Task: estimate the PBEsol result for a neutral Sr vacancy (V_Sr) (site 1 of 5) in ordered Sr₁.₂₅Ca₀.₇₅Si (space group Pm, no. 6) (simulation box of 24 atoms) (remark: doubtful: the moment doesn't fit the electron count, so bands are partly filled on this k-mesh).
Answer: net spin moment of the cell 1.187 μB and largest spin moment on one atom 0.173 μB

Task: estimate the TASK result for TiSiC₂ (space group Pmc2₁, no. 26).
Answer: hole mass (harmonic mean over directions) 0.509 m_e

Q: What does MACE-MPA-0 (machine-learned potential) give for NpRh₃ (space group R-3m, no. 166)?
A: The bulk modulus is 213 GPa.

Q: What does PBEsol give for BiSb₅Te₈ (space group Immm, no. 71)?
A: The formation energy is -0.08 eV/atom.

Q: What does SCAN+rVV10 give for a Mo dopant on an Al site (Mo_Al) in D03 Fe₃Al (sublattice concentration 1/8) (remark: doubtful)?
A: The density of states within about 0.4 eV of the Fermi level is 0.762 states/eV per atom, the spin polarisation near the Fermi level is -49.77 %, the net spin moment of the cell is 58.15 μB and the largest spin moment on one atom is 2.601 μB.

Task: estimate the optPBE-vdW result for the (010) surface of Ti2Pd3 (space group Cmcm) (7.0 Å film).
Answer: calculated band gap 0.00 eV

Task: estimate the PET-MAD-S 1.6+D3(BJ) (machine-learned potential) result for ordered In₀.₆₂₅Ga₀.₃₇₅Te₀.₅Se₀.₅ (space group Cm, no. 8).
Answer: volume 29.4 Å³/atom

Q: What does AM05 give for Sr₂Ir₄ZnSn₃ (space group P-4m2, no. 115)?
A: The density of states within about 0.4 eV of the Fermi level is 0.424 states/eV per atom.

Q: What does HSE06 give for Pb₂SnSTe₂ (space group I4/mmm, no. 139)?
A: The lattice constant a is 6.344 Å, the lattice constant b is 6.344 Å, the lattice constant c is 18.80 Å, the density is 7.202 g/cm³, the mean distance to the nearest neighbour is 3.029 Å and the mean distance from Te to its 6 nearest neighbours is 3.200 Å.

Task: estimate the N12 result for a Hf dopant on a W site (Hf_W) in TaW₂Mo₂ (space group R-3m, no. 166) (sublattice concentration 1/14) (remark: doubtful: it includes the strain energy of another functional's geometry).
Answer: substitution energy 0.08 eV

Task: estimate the r2SCAN result for a neutral C vacancy (site 1 of 5) in Ti3VWC5 (space group R3m) (40-atom cell, from the pure elements).
Answer: formation energy 0.26 eV

Task: estimate the r2SCAN result for IrCo (space group P-3m1, no. 164).
Answer: density of states within about 0.2 eV of the Fermi level 0.915 states/eV per atom, mean Fermi velocity 3.800 10⁵ m/s, spin polarisation near the Fermi level -6.57 % and largest spin moment on one atom 1.930 μB

Task: estimate the PBEsol result for a La₃AgAl₃Ge₂(10-10) slab (space group P-62m, no. 189) (d_slab = 12.6 Å).
Answer: density of states within about 0.2 eV of the Fermi level 0.484 states/eV per atom

Task: estimate the AM05 result for a Li dopant on a Ni site (Li_Ni) in beta1-Ni₃Si (sublattice concentration 1/24) (remark: doubtful: it includes the strain energy of another functional's geometry).
Answer: substitution energy 0.55 eV

Task: estimate the r2SCAN result for a neutral W self-interstitial (Wᵢ) in W₂N₃ (space group Cm, no. 8) (simulation box of 30 atoms).
Answer: largest shift of a host atom 0.173 Å

Q: What does r2SCAN give for a MgTi₂Pt₂(100) slab (space group P4/mbm, no. 127) (d_slab = 7.5 Å)?
A: The density of states within about 0.2 eV of the Fermi level is 0.991 states/eV per atom.

Task: estimate the HSE06 result for a Ga dopant on a Rh site (Ga_Rh) in Ti₂Rh (space group I4/mmm, no. 139) (sublattice concentration 1/9).
Answer: substitution energy 1.68 eV

Task: estimate the EV93 result for a (110) film of Sr2Cu (about 8 Å thick, with Mg for the outermost Cu).
Answer: density of states within about 0.2 eV of the Fermi level 1.261 states/eV per atom

Q: What does r2SCAN give for Rb₃TaSe₃Te (space group Cmc2₁, no. 36)?
A: The hole mass (harmonic mean over directions) is 1.272 m_e.

Task: estimate the SOGGA result for an AlTiSiN(10-10) slab (space group P6₃mc, no. 186) (d_slab = 9.8 Å) (remark: doubtful: a label or description may not fit the structure that was computed).
Answer: calculated band gap 0.00 eV

Q: What does HSE06 give for Fe₅AgGe₂ (space group Pn-3m, no. 224) (distant dopant pair) (remark: doubtful: it includes the strain energy of another functional's geometry)?
A: The interaction energy of the pair (negative for attraction) is 1.410 eV.

Q: What does HSE06+D3 give for an ultrathin sheet of PtSSe (space group C2/m, no. 12) (1L nanosheet)?
A: The calculated smallest direct gap is 2.360 eV.

Q: What does r2SCAN give for Zr substituting for Ti in TiCoAl (space group I4mm) (1 in 9)?
A: The density of states within about 0.4 eV of the Fermi level is 0.891 states/eV per atom.

Task: estimate the AM05 result for an Ag dopant on a Ti site (Ag_Ti) in B27 TiSi (sublattice concentration 1/16) (remark: doubtful: it includes the strain energy of another functional's geometry).
Answer: substitution energy 3.35 eV